r2SCAN gives an O atom (bonded to 3 Ga; 2.72 Å from the defect) at an O vacancy holding one H (charge +1; as H on metal; the missing O was bonded to 3 Ga; nearest metals Ga at 1.7 Å, Ga at 1.9 Å, Ga at 2.3 Å, Ga at 3.0 Å and Ga at 3.7 Å) in amorphous Ga2O3 (remark: not checked against measurements; a learned potential made the glass; without the cell's charged background, about 0.2 eV higher per unit of positive charge; with the core hole its sign may differ) an initial-state O 1s binding-energy shift (relative to its element's mean in the defect-free film) of 0.38 eV and an initial-state O 1s binding-energy shift (relative to the same atom without the defect) of 0.02 eV.

r2SCAN gives an O atom (bonded to 2 Ga; to 1 In and 2 Ga without the defect; 1.42 Å from the defect) at an O vacancy (charge +2; the missing O was bonded to 3 Ga; nearest metals Ga at 1.9 Å, Ga at 2.2 Å, Ga at 2.8 Å, Ga at 3.0 Å and Ga at 3.3 Å) in amorphous In-Ga oxide (In:Ga = 1:5) (remark: not checked against measurements; a learned potential made the glass; includes a lasting rearrangement of the glass; without the cell's charged background, about 0.2 eV higher per unit of positive charge; with the core hole its sign may differ) an initial-state O 1s binding-energy shift (relative to its element's mean in the defect-free film) of -0.73 eV and an initial-state O 1s binding-energy shift (relative to the same atom without the defect) of -0.22 eV.

r2SCAN gives an O atom (bonded to 1 In and 2 Ga; 3.93 Å from the defect) at an O vacancy holding two H (charge 0; as two H on metals; the missing O was bonded to 1 In and 2 Ga; nearest metals Ga at 2.0 Å, In at 2.1 Å, Ga at 2.5 Å, In at 3.0 Å and Ga at 3.4 Å) in amorphous In-Ga-Zn oxide (In:Ga:Zn = 2:3:1) (remark: not checked against measurements; a learned potential made the glass; with the core hole its sign may differ) an initial-state O 1s binding-energy shift (relative to its element's mean in the defect-free film) of -0.33 eV and an initial-state O 1s binding-energy shift (relative to the same atom without the defect) of 0.14 eV.

r2SCAN predicts that an O atom (bonded to 2 In and 1 Zn; to 2 In and 2 Zn without the defect; 2.81 Å from the defect) at interstitial H (charge -1; as a hydroxyl; nearest metals In at 2.4 Å, In at 2.7 Å, In at 2.8 Å, In at 2.8 Å and Zn at 3.2 Å) in amorphous In-Zn mixed oxide with a molar In-to-Zn ratio of 5:1 (remark: not checked against measurements; a learned potential made the glass; it may ionize in a larger cell; metals trap two of the electrons, and in HSE06 such forms are almost never as stable as charge +1; includes a lasting rearrangement of the glass; without the cell's charged background, about 0.2 eV higher per unit of positive charge; with the core hole its sign may differ) has an initial-state O 1s binding-energy shift (relative to its element's mean in the defect-free film) of -0.46 eV and an initial-state O 1s binding-energy shift (relative to the same atom without the defect) of -0.16 eV.

r2SCAN predicts that an O atom (bonded to 3 In; 3.69 Å from the defect) at interstitial H (charge -1; as a hydroxyl; nearest metals In at 2.6 Å, In at 2.8 Å, In at 2.8 Å, In at 2.8 Å and In at 3.2 Å) in amorphous In-Zn oxide (In:Zn = 2:1) (remark: not checked against measurements; a learned potential made the glass; it may ionize in a larger cell; metals trap two of the electrons, and in HSE06 such forms are almost never as stable as charge +1; includes a lasting rearrangement of the glass; without the cell's charged background, about 0.2 eV higher per unit of positive charge; with the core hole its sign may differ) has an initial-state O 1s binding-energy shift (relative to its element's mean in the defect-free film) of -0.99 eV and an initial-state O 1s binding-energy shift (relative to the same atom without the defect) of -0.78 eV.

r2SCAN gives an O atom (bonded to 1 In and 2 Ga; 2.84 Å from the defect) at interstitial H (charge +1; as a hydroxyl; nearest metals Ga at 2.3 Å, In at 2.4 Å, In at 2.6 Å, Ga at 2.7 Å and In at 2.9 Å) in amorphous In-Ga mixed oxide with a molar In-to-Ga ratio of 1:2 (remark: not checked against measurements; a learned potential made the glass; without the cell's charged background, about 0.2 eV higher per unit of positive charge; with the core hole its sign may differ) an initial-state O 1s binding-energy shift (relative to its element's mean in the defect-free film) of -0.45 eV and an initial-state O 1s binding-energy shift (relative to the same atom without the defect) of 0.12 eV.

r2SCAN gives an O atom (neighbours Ga at 1.83 Å (which has 5 O), Ga at 1.89 Å (5 O), Zn at 1.98 Å (4 O); 2.36 Å from the defect) at an O vacancy with one H 2.3 Å away (charge -1; as H on metal; the missing O was bonded to 1 In, 2 Ga and 1 Zn; the metals nearest to the vacant site are Ga at 1.6 Å, In at 1.7 Å, Ga at 2.5 Å, Zn at 2.6 Å and In at 3.7 Å) in amorphous In-Ga-Zn oxide (In:Ga:Zn = 1:2:1) (remark: not checked against measurements; a learned potential made the glass; metals trap two of the electrons, and in HSE06 such forms are almost never as stable as charge +1; without the cell's charged background, about 0.2 eV higher per unit of positive charge; with the core hole its sign may differ) an initial-state O 1s binding-energy shift (relative to its element's mean in the defect-free film) of -0.49 eV and an initial-state O 1s binding-energy shift (relative to the same atom without the defect) of -0.71 eV.

r2SCAN predicts that an O atom (bonded to 2 In and 1 Ga; 2.80 Å from the defect) at an O vacancy (charge +2; the missing O was bonded to 4 In; nearest metals In at 2.3 Å, In at 2.5 Å, In at 2.6 Å, Zn at 3.2 Å and In at 3.4 Å) in amorphous InGaZnO_x (In/Ga/Zn molar ratio 4/2/3) (remark: not checked against measurements; a learned potential made the glass; without the cell's charged background, about 0.2 eV higher per unit of positive charge; with the core hole its sign may differ) has an initial-state O 1s binding-energy shift (relative to its element's mean in the defect-free film) of 0.32 eV and an initial-state O 1s binding-energy shift (relative to the same atom without the defect) of 0.20 eV.